First-principles data

| Compound | Symmetry | Case | Method | Enthalpy difference with respect to the Fd-3m structure [meV atom⁻¹] |
|---|---|---|---|---|
| SiO2 | I41/amd | at 1.5 GPa | PET-MAD-S 1.6 (machine-learned potential) | 112.8 |
| anatase (titanium dioxide) | - | at 4.5 GPa | GFN1-xTB (tight binding) | -357.6 |